{"compound": "CoRu5", "space_group": "P-6m2, no. 187", "system": "with the lattice vectors of Ru5Ir", "method": "TPSS", "magnetic moment [Bohr magnetons per atom]": 0.22}
{"compound": "PdNi3Mn4", "space_group": "Im-3m, no. 229", "system": "with the lattice vectors of Mn4Zn3Pd", "method": "WC", "magnetic moment [Bohr magnetons per atom]": 0.00}
{"compound": "ordered Mg0.5Zn0.5O", "space_group": "P3m1, no. 156", "system": "+1.5% (0001) biaxial strain", "method": "vdW-DF-C09", "strain energy per atom [meV/atom]": 2.546, "half-trace of the in-plane stress tensor (compression negative) [GPa]": 1.891}
{"compound": "BiCs3SbBr9", "space_group": "P3m1, no. 156", "system": "-1.2% strain applied along the [1-100] axis", "method": "PBE", "strain energy per atom [meV/atom]": 0.228, "uniaxial stress (tension positive) [GPa]": -0.133}
{"compound": "NbVSe4", "space_group": "Cmmm, no. 65", "system": "+2% (001) biaxial strain", "method": "CHGNet 0.3.0 (machine-learned potential)", "mean atomic volume [Å^3/atom]": 23.0}
{"compound": "TiSiC2", "space_group": "P3m1, no. 156", "system": "-0.8% (11-20) biaxial strain", "method": "PBEsol", "strain along the (11-20) plane normal [%]": 0.653}
{"compound": "GeSi3O8", "space_group": "Immm", "system": "+0.75% biaxial strain in the (001) plane", "method": "mBJ", "theoretical minimum direct band gap [eV]": 5.419}
{"compound": "LaLuF6", "space_group": "P2/m", "method": "PBEsol", "mean atomic volume [Å^3/atom]": 15.6}